Calculated properties

[r2SCAN] ordered Hf0.5Ti0.5Pt (space group Amm2, #38): bulk modulus = 187 GPa